Computed values

hexagonal NbTaIr6 in P-6m2 by DFT (LDA) → electronic density of states near the Fermi level (within about 0.2 eV) 0.386 states/eV per atom